Simulation summary

We ran HSE06+D3(BJ) on interstitial H near the interface of amorphous HfO2 on monolayer MoS2 (0.4 Å into the monolayer MoS2 from interface 2, bonded to 1 O at charge +1, bonded to 1 S at charge -1) (remark: one site in one model; one charge is only metastable; this method missed its lab check; includes rebonding) and found that its vertical level above valence band of monolayer MoS2 (charge 0 to +1) is 0.67 eV, its relaxation energy after the vertical transition (charge 0 to +1) is 3.63 eV and its mass-weighted displacement ΔQ between the charge states (+1/0) is 8.2 amu^½ Å.